First-principles data

## SrAl2HfO6 (Imm2)
PW91 results
remark: doubtful
hole mass (harmonic mean over directions): 1.206 m_e

## ordered Hf0.5Zr0.5Cl4 (P2, #3), (001) biaxial strain, ε = +0.75%
PBE+D3(BJ) results
remark: doubtful
hole mass (harmonic mean over directions): 2.103 m_e

## Pb2HfTiO6 (P4mm)
r²SCAN results
hole mass (harmonic mean over directions): 0.534 m_e

## GeSb2Se4 (R3m, #160)
LAK results
hole mass (harmonic mean over directions): 0.487 m_e

## germanium selenide, 2D slab, εyy = +1.6%, other strain components zero, y in-plane and ⊥ shortest lattice vector
LAK results
remark: doubtful
hole mass (harmonic mean over directions): 1.635 m_e

## Ba3HfSn2O9 (P4/mmm, #123), constrained to the Sr3HfSn2O9 lattice
GGA-PBEsol results
hole mass (harmonic mean over directions): 1.775 m_e

## ordered W0.75Mo0.25S2 (Imm2, #44), -3% biaxial strain parallel to (010), zero out-of-plane strain
GFN1-xTB (tight binding) results
hole mass (harmonic mean over directions): 1.101 m_e

## Al4PAs2Sb (Pmm2), +1% biaxial strain in the (001) plane
r²SCAN results
hole mass (harmonic mean over directions): 0.367 m_e
energy relative to the unstrained cell: 1.636 meV/atom
mean in-plane stress, positive in tension: 1.113 GPa